Y2TaNbO8 (space group P-4m2), 1 + 1 superlattice
functional: PBEsol
electron effective mass: 0.46 electron masses

MgZnCd2O4 (space group P-4m2), 1 + 1 superlattice
functional: PBE
electron effective mass: 0.13 electron masses

Hg2MgZnS4 (space group P3m1), 1 + 1 superlattice
functional: PBEsol
electron effective mass: 0.09 electron masses

In2Al2AsP2Sb (space group Pm)
functional: PBE+D3(BJ)
electron effective mass: 0.09 electron masses

Ag4TiSe4 (space group I-42m)
functional: PBEsol
electron effective mass: 0.58 electron masses

MgCdZn2O4 (space group P-4m2), 1 + 1 superlattice
functional: LDA
electron effective mass: 0.17 electron masses

RbAuTe (space group Pmma)
functional: PBEsol
electron effective mass: 0.45 electron masses

In2AlGaP2As2 (space group Pm), 1 + 1 superlattice
functional: RPBE
electron effective mass: 0.05 electron masses

CaMg2Sb2 (space group P-3m1)
functional: r2SCAN
electron effective mass: 0.31 electron masses

KTlTeCl6 (space group R-3m), 2 + 2 superlattice
functional: PBEsol
remark: doubtful
electron effective mass: 0.43 electron masses

Zn3SSe2 (space group I-4m2)
functional: r2SCAN
electron effective mass: 0.15 electron masses

Ca2TeSe (space group P4/nmm), 2 + 2 superlattice
functional: PBEsol
remark: doubtful
electron effective mass: 0.35 electron masses